Simulation summary

* PtNbSeSTe$_2$, ultrathin sheet: rSCAN (remark: doubtful) electron work function 4.63 eV
* monoclinic CoNb$_2$Si$_2$ [C2/m], (100) surface plane, 8.4 Å thin film: vdW-DF3-opt1 electron work function 4.23 eV
* hexagonal VTaB$_4$ [P6/mmm], (11$\bar{2}$0) surface plane, 7.6 Å thin film: HSE12s electron work function 4.89 eV
* NaBa2RuO6 [Fm-3m], (110) surface, 11.6 Å film: r2SCAN+rVV10 electron work function 4.73 eV
* cubic GaRuMnTa [F$\bar{4}$3m], (110) surface plane, 4.3 Å thin film: hybrid DFT (HSE06) (remark: doubtful) electron work function 4.36 eV
* cubic GaCuZr [F$\bar{4}$3m], (110) surface plane, 12.5 Å thin film: DFT (PBEsol) electron work function 3.96 eV
* cubic Rh$_6$Ti$_2$B [Fm$\bar{3}$m], (111) surface plane, 9.0 Å thin film: HISS electron work function 5.15 eV
* PtPd [P-6m2], (11-20) surface, 12.2 Å film: DFT (PBEsol) electron work function 5.19 eV
* monoclinic Ta$_3$Zr$_2$Si$_4$ [P2$_1$/c], (010) surface plane, 10.2 Å thin film: DFT (r2SCAN) electron work function 3.60 eV
* Mn$_2$TaS$_6$, ultrathin sheet: hybrid DFT (HSE06) (remark: doubtful: this k-mesh is coarse for a metal) electron work function 5.09 eV
* tetragonal RhTi$_2$ [I4/mmm], (110) surface plane, 10.7 Å thin film: OFR2 electron work function 4.14 eV
* tetragonal AlNiTi$_2$ [I4/mmm], (100) surface plane, 6.2 Å thin film: DFT (PBEsol) electron work function 4.20 eV
* rhombohedral Mo$_3$Ta$_4$ [R3m], (11$\bar{2}$0) surface plane, 6.8 Å thin film: DFT (r2SCAN) electron work function 4.73 eV
* monoclinic In$_3$AgAu$_6$ [P2$_1$/m], (100) surface plane, 8.2 Å thin film: r2SCAN+SOC electron work function 4.33 eV
* WMoRu6 [P-3m1], (10-10) surface, 9.4 Å film: hybrid DFT (HSE06) electron work function 4.37 eV
* cubic RuRb$_2$I$_6$ [Fm$\bar{3}$m], (111) surface plane, 12.7 Å thin film: DFT (PBEsol) electron work function 5.28 eV